Si vacancy with 3 added H near the amorphous SiO2/amorphous InGaZnO4 interface, distance from interface 1 into the amorphous SiO2: 1.8 Å; r²SCAN (remark: one site in one model; one charge is only metastable; includes a wider rearrangement of the stack; the same calculation in HSE06 missed its lab check); thermodynamic transition level ε(+2/+1) relative to the valence band maximum of amorphous InGaZnO4: -0.22 eV
C_O with added H near the a-Al2O3/a-InGaZnO4 interface, distance from interface 2 into the amorphous InGaZnO4: 0.1 Å; TASK (remark: one site in one model; a metastable level in HSE06; the passivant doesn't stay bonded at the defect; an unsure charge correction; its depth differs with its charge; the same calculation in HSE06 missed its lab check); thermodynamic transition level ε(+2/+1) relative to the valence band maximum of amorphous InGaZnO4: 1.46 eV